According to r2SCAN on r2SCAN+rVV10 geometries, a surface Al atom (bonded to 2 F and O, and to F of the adsorbate; level with the adsorbate-free surface's top heavy atom) beside reacted CF2 (split into CF (on Al and O) and F (on Al)) on non-crystalline Al₂O₃ carrying 7.2 fluorine atoms per nm² of surface (coverage 0.90 per nm²) (remark: one small patch, and a learned potential made the glass; the surface is metastable, as it has a lower form; other products may be lower) has a ground-state Bader charge of Al of 2.51 e and a final-state partial charge on Al from Bader analysis, including the charge of the core hole of 3.05 e. At the r2SCAN on r2SCAN+rVV10 geometries level, a surface Al atom (bonded to 3 N, and to Co of the adsorbate; level with the adsorbate-free surface's top heavy atom) beside intact adsorbed CoCp(CO)2 on bare AlN(10-10) (coverage 1.08 per nm²) shows a ground-state Bader charge of Al of 2.31 e and a final-state partial charge on Al from Bader analysis, including the charge of the core hole of 2.22 e. At the DFT-r2SCAN level, cleavage through a sheet of Al on Cu sites in the (111) plane of Cu (space group Fm-3m) (9.04 Al per nm² or 1 per 2 primitive cells of the plane, neutral cell, cut between atomic planes 2.06 Å apart, with Al on the relaxed surface after cleaving) shows a QTAIM atomic charge q(Al) of 1.01 e, a minimum Al-Al distance of 2.527 Å and an Al height above the topmost host atom of 0.11 Å.